{"formula": "Al5P3As2", "sg": "C2", "case": "(100) surface, 13.2 Å film", "xc": "DFT-HSE06", "calculated bandgap energy [eV]": 0.93}